ScAlN₂ (P3m1, No. 156) | PET-MAD-S 1.6 (machine-learned potential) | lowest ω_opt(Γ) (< 0 if imaginary): 208.3 cm^-1 | mean phonon thermal conductivity κph at a temperature of 300 K: 67.12 W m⁻¹ K⁻¹ | lattice contribution to the thermal conductivity normal to the c axis at room temperature: 71.57 W m⁻¹ K⁻¹ | phonon thermal conductivity along the c-axis at room temperature: 58.23 W m⁻¹ K⁻¹ | mean phonon thermal conductivity κph at room temperature, excluding phonon-isotope scattering: 67.16 W m⁻¹ K⁻¹